[DFT-LDA] CMoTi (space group No. 119), (100) surface plane, d_slab = 6.3 Å: density of states within about 0.2 eV of the Fermi level = 0.786 states/eV per atom
[PET-OMAD-S (machine-learned potential)] TaMo2SbN2 (space group P4mm) (remark: doubtful: the cell is unstable against strain in DFT): bulk modulus = 230 GPa
[DFT (PBEsol)] C₃Hf₂NTi₂ (space group No. 166), (11-20) surface plane, d_slab = 4.7 Å: mean distance to the nearest neighbour = 2.138 Å, distance between the film's outermost nuclei = 3.239 Å, shortest distance between two atoms = 2.025 Å
[r2SCAN meta-GGA] AlGaO₃ (space group No. 155), Zn dopant on an Al site, 25% Zn-doped: net spin moment of the cell = 0.999 μB, largest spin moment on one atom = 0.129 μB
[DFT (PBE)] AlAs₅Ga₅Sb (space group No. 3): calculated band gap = 0.2 eV
[r2SCAN meta-GGA] BiSbSeTe₂ (space group No. 6), isolated sheet, number of layers: 1 (remark: doubtful: it includes the strain energy of another functional's geometry): formation energy = -0.2 eV per atom
[SevenNet-l3i5 (machine-learned potential)] C₅Mo₃NNb₃ (space group No. 157): elastic constant C44 = 68.80 GPa, Poisson's ratio (Hill average) = 0.314
[DFT (PBEsol)] NiSi2 (space group Fm-3m), As substituting for Si, 1 in 16: density of states within about 0.4 eV of the Fermi level = 0.293 states/eV per atom
[DFT (PBEsol)] LaO₈Si₂Ta (space group No. 119), (100) surface plane, d_slab = 3.4 Å: mean distance to the nearest neighbour = 1.729 Å, distance between the film's outermost nuclei = 2.597 Å, shortest distance between two atoms = 1.611 Å
[DFT-LDA] cotunnite-type CaH₂, (010) surface plane, d_slab = 3.5 Å: ionization potential = 5.6 eV
[r2SCAN meta-GGA] Ba₄InScSe₁₀Y₂ (space group No. 8): volume = 30 Å³ per atom
[PBE+D3(BJ)] Al₂NP (space group No. 160), (11-20) surface plane, d_slab = 6.9 Å: ionization potential = 5.4 eV
[PBE+D3(BJ)] rutile SnO2 (space group P42/mnm), neutral Sn vacancy, 24-atom cell, O-rich (remark: doubtful: it includes the strain energy of another functional's geometry): formation energy = 7.0 eV
[r2SCAN+D3(BJ)] Hf2S3Se (space group P3m1), P substituting for S (site 3 of 3), 1 in 12 (remark: doubtful): substitution energy = 2.8 eV
[DFT (PBE)] B₂CuIr₂Pd (space group No. 9): formation energy = -0.2 eV per atom
[DFT (PBEsol)] Ge₃N₈Si₃ (space group No. 174), neutral Si vacancy, 28-atom simulation cell, with respect to the elemental phases (remark: doubtful: it includes the strain energy of another functional's geometry): formation energy = 11.8 eV